First-principles data

the Bethe-Salpeter equation (on r2SCAN's bands) predicts that rhombohedral Ta2O3(SeO4)2 in R-3m, #166 has a total oscillator strength of the first bright excitonic transition of 0.95 per nm³, a singlet–triplet energy gap ΔEST of 98.6 meV, a first bright exciton's oscillator strength in its most strongly absorbed polarisation of 1.4 per nm³, a BSE binding energy of the lowest singlet exciton of 0.876 eV, an E(first bright exciton) − E(S1) of 67 meV and an energy difference ΔE between the first non-dark singlet state and the lowest singlet state of 67 meV.
r²SCAN gives rhombohedral CaSnN2 in R-3m, #166 a volume per atom of 13.1 Å^3/atom.
scattering in proportion to the density of states in r2SCAN gives tetragonal Li3CuS2 in P-4m2, #115 (temperature: 300, doping: 19) a thermopower at n = 10¹⁹ cm⁻³ and T = 300 K with a scattering rate proportional to the density of states of -121 μV K⁻¹ and a thermoelectric power for 10¹⁹ holes/cm³ at 300 K in the DOS scattering model of 339 μV K⁻¹.
HSE predicts that monoclinic TlFeSe2 in C2/m, #12 has a calculated minimum direct energy gap of 1.99 eV.
r²SCAN gives monoclinic SrBrO2(ClO2) in Cm, #8 a volume per atom of 16.8 Å^3/atom.
scattering in proportion to the density of states in r2SCAN with spin-orbit coupling gives rhombohedral ScCl3 in R-3, #148 (temperature: 600, doping: 21) an n-type Seebeck coefficient S (n = 10²¹ cm⁻³, T = 600 K, τ⁻¹ ∝ DOS) of -267 μV K⁻¹ and a S (p-type, 10²¹ cm⁻³, 600 K, 1/τ ∝ DOS) of 80 μV K⁻¹.
isotropic Eliashberg theory in PBEsol predicts that orthorhombic Li2PdH3 in Immm, #71 has a superconducting critical temperature Tc from the isotropic Eliashberg equations of 11.3 K.
strained cells' stresses (r2SCAN+rVV10) gives InGa2AsP2 in Imm2 (temperature: 300, carriers: holes, doping: 19) a longitudinal (P-wave) modulus fed into AMSET of 137 GPa.
r²SCAN predicts that YN6 in P63/m has a middle principal plasma frequency normalised by the highest of 0.52.
DD-r2SCANH with spin-orbit coupling gives Sr2CeO4 in Pbam a calculated energy band gap of 5.04 eV.
r²SCAN gives tetragonal Li4FeSb2 in P4_122, #91 a theoretical density of 4.09 g/cm3, an energy above the convex hull of competing phases of 70 meV per atom and an E_coh of 2.80 eV/atom.
HSE predicts that monoclinic Cs2Te5 in C2/m, #12 has a calculated minimum direct energy gap of 1.25 eV.
r2SCAN+rVV10 gives CsTi2NTe2 in P4/mmm a magnetization M of 0.00 μB/atom.
HSE gives tetragonal NaCaBi in P4/nmm, #129 a volume per atom of 36.6 Å^3/atom.
r²SCAN predicts that cubic Hf4CN3 in Pm-3m, #221 has a theoretical density of 13.50 g/cm3, an energy above the convex hull of competing phases of 11 meV per atom, an E_coh of 7.66 eV/atom and a density of states at the Fermi energy of 0.26 per eV per atom.
r²SCAN predicts that tetragonal BaLaFeO4 in I4mm, #107 has a calculated energy band gap of 1.54 eV.